When the Sc$_2$RuZn$_4$ (100) surface (P4/nmm) (d$_{slab}$ = 10.0 Å) is calculated with r2SCAN, the surface formation energy is 1.58 J/m².

When the Sc$_2$PdZn$_6$ (110) surface (C2/m) (d$_{slab}$ = 9.5 Å) is calculated with PBEsol, the surface formation energy is 1.27 J/m².

We ran PBEsol on a germanium atom occupying a gallium lattice site (site 2 of 6) in a sheet of Ga$_6$Te$_5$Se (sublattice concentration 1/18) and found that its calculated maximum gap around the Fermi energy is 0.652 eV and its calculated highest occupied to lowest unoccupied eigenvalue gap is 0.000 eV.

When a neutral Ti-on-Cu antisite (site 2 of 2) in TiCu6Al6 (C2/m) (26-atom cell) is calculated with r2SCAN, the avg. 1NN radial relaxation around the defect (+ outward, − inward) is 0.064 angstrom and the greatest distance moved by any host atom is 0.105 angstrom.

We ran r2SCAN+SOC on the (100) surface of Pb2HgS3 (C2/m) (12.0 Å film) and found that its electron affinity χ is 3.55 eV.

When La2PtAl (R3m) is calculated with HSE06, the density of electronic states g(E) within roughly 0.2 eV on either side of the Fermi level is 0.747 states/eV per atom and the mean Fermi speed is 3.507 10⁵ m/s.

We ran r2SCAN on the Sn$_4$Bi$_2$P (10$\bar{1}$1) surface (R$\bar{3}$m) (d$_{slab}$ = 7.4 Å) and found that its average nearest-neighbor distance ⟨d$_{NN}$⟩ is 2.851 angstrom, its film thickness measured between the outermost atomic centers is 5.939 angstrom and its shortest interatomic distance d$_{min}$ is 2.561 angstrom.

We ran LDA on a neutral H interstitial in Zr6ZnSb2 (P31m) (27-atom cell) and found that its density of electronic states g(E) within roughly 0.4 eV on either side of the Fermi level is 0.682 states/eV per atom.

We ran PBEsol on a neutral vanadium-on-titanium antisite defect (6-fold site) in Ti$_3$VC$_2$ (P6$_3$/mmc) (pure-element reservoirs, 48-atom supercell) (remark: doubtful: the cells may differ in a second way, such as a distortion that only some of them made, so their differences needn't come from the stated change) and found that its E$_{form}$ is 0.32 eV.

When an yttrium atom occupying a hafnium lattice site (13-fold site) in Hf$_4$RhAu (P4/mmm) (sublattice concentration 1/16) is calculated with r2SCAN, the density of electronic states g(E) within roughly 0.4 eV on either side of the Fermi level is 0.634 states/eV per atom.

When β-CdC$_2$O$_4$ is calculated with HSE06, the calculated maximum gap around the Fermi energy is 5.238 eV and the calculated highest occupied to lowest unoccupied eigenvalue gap is 5.238 eV.

When Se substituting for S in Ag3SF2 (C2/m) (1 in 5) is calculated with vdW-DF-C09, the density of electronic states g(E) within roughly 0.4 eV on either side of the Fermi level is 0.256 states/eV per atom.

We ran HSE06 on a selenium atom occupying an arsenic lattice site (site 1 of 3) in In$_5$Al$_3$P$_5$As$_3$ (P3m1) (sublattice concentration 1/9) (remark: doubtful: it includes the strain energy of another functional's geometry) and found that its substitutional energy is 0.41 eV.

When a neutral Pd-on-Rh antisite in Sc4Rh2PdZn (R-3m) (32-atom cell, from the pure elements) is calculated with SevenNet-0 (machine-learned potential), the E$_{form}$ is 0.28 eV.

When a neutral chromium vacancy in CsCrTe$_2$ (R3m) (cell size N$_{atoms}$ = 28) is calculated with r2SCAN, the avg. 1NN radial relaxation around the defect (+ outward, − inward) is 0.165 angstrom and the greatest distance moved by any host atom is 0.227 angstrom.

When Cu$_3$AsTe$_4$ (Pmn2$_1$) is calculated with r2SCAN+SOC (remark: doubtful: it includes the strain energy of another functional's geometry), the enthalpy of formation is -0.05 eV atom⁻¹.

When Sr$_2$Zn$_5$Ge$_3$ (Cmm2) is calculated with TM, the density of electronic states g(E) within roughly 0.4 eV on either side of the Fermi level is 0.263 states/eV per atom.

When B2 NiMn is calculated with BLYP, the density of electronic states g(E) within roughly 0.4 eV on either side of the Fermi level is 0.740 states/eV per atom, the electron spin polarization in an energy window around E$_F$ is -51.84 % and the highest spin magnetic moment among all atomic sites is 3.564 μ_B.

When the (11-20) surface of IrCo (P-6m2) (7.9 Å film) is calculated with HSE06, the work function is 4.38 eV.

We ran BEEF-vdW on a neutral nitrogen interstitial defect in MgRhIn$_2$ (Cmcm) (pure-element reservoirs, 24-atom supercell) (remark: doubtful: it includes the strain energy of another functional's geometry) and found that its E$_{form}$ is 1.13 eV.

We ran BEEF-vdW on the YSc$_5$S$_6$ (010) surface (C2/m) (d$_{slab}$ = 11.0 Å) (remark: doubtful: it includes the strain energy of another functional's geometry) and found that its surface formation energy is 0.97 J/m².

When Co$_6$PdPtNi (Cm) is calculated with vdW-DF2 (remark: doubtful: it includes the strain energy of another functional's geometry), the energy of mixing ΔE$_{mix}$ (reference states: Co$_6$Pt$_2$Ni and Co$_6$Pd$_2$Ni, both in space group C2/m) is -0.791 meV per atom.

When the VAgAl$_2$ (110) surface (P4/mmm) (d$_{slab}$ = 9.7 Å) is calculated with HSE06, the density of electronic states g(E) within roughly 0.2 eV on either side of the Fermi level is 0.260 states/eV per atom.

We ran HSE06 on ZrS$_2$ (Fd$\bar{3}$m) and found that its enthalpy of formation is -1.72 eV atom⁻¹. In experiments on ZrS2 (P-3m1), the formation enthalpy is -135.3 kcal/mol (298 K).

We ran vdW-DF on Au5Al2 (P-1) and found that its density of electronic states g(E) within roughly 0.4 eV on either side of the Fermi level is 0.276 states/eV per atom.

When a (100) thin film of SrPdAuAs$_2$ (slab thickness of about 9 Å, surface indexed in the ordered cell) is calculated with PBEsol, the work function is 4.08 eV.

We ran r2SCAN+D4 on a neutral gallium vacancy (site 3 of 4) in Ga$_4$BAs$_5$ (R3m) (cell size N$_{atoms}$ = 70) and found that its calculated highest occupied to lowest unoccupied eigenvalue gap is 0.000 eV.

When a niobium atom occupying a zirconium lattice site in Zr$_2$In$_9$ (P$\bar{3}$m1) (sublattice concentration 1/6) is calculated with HSE03, the density of electronic states g(E) within roughly 0.4 eV on either side of the Fermi level is 0.377 states/eV per atom.

We ran vdW-DF on LaAu4Ag2 (I4/mmm) and found that its density of electronic states g(E) within roughly 0.4 eV on either side of the Fermi level is 0.472 states/eV per atom.

We ran WC on Au$_8$Ag$_2$InSn (C2/m) (remark: doubtful: it includes the strain energy of another functional's geometry) and found that its energy of mixing ΔE$_{mix}$ (reference states: Au$_4$AgIn and Au$_4$AgSn, both in space group C2/m) is 0.165 meV per atom.

When a neutral hydrogen interstitial defect in Ca$_6$S$_5$ (C2/m) (33-atom supercell, S-rich conditions) is calculated with HSE06 (remark: doubtful: it includes the strain energy of another functional's geometry), the E$_{form}$ is -0.24 eV.

When Sr3Rh2Cu (R-3c) is calculated with r2SCAN+rVV10, the density of electronic states g(E) within roughly 0.4 eV on either side of the Fermi level is 0.578 states/eV per atom.